## CrKCsI₄ (I4̄m2)
r2SCAN results
mass density: 3.54 g/cm^3
energy relative to competing phases: 51 meV atom⁻¹
crystal binding energy relative to isolated atoms: 2.66 eV atom⁻¹